Calculated properties

NiTiSb (F-43m), Bi substituting for Sb, 1 in 8; PBEsol; average DOS within approximately ±0.4 eV of the Fermi level 1.266 states/eV per atom
Bi$_2$CoTi$_4$ (I4/mcm); PBEsol; average DOS within approximately ±0.4 eV of the Fermi level 0.973 states/eV per atom